HSE gives Na2CdGeSe2S2 (space group C2) (remark: doubtful: it includes the strain energy of another functional's geometry) a Na2CdGeSe4–Na2CdGeS4 mixing energy (I-42m endmembers as reference) of 2.459 meV atom⁻¹.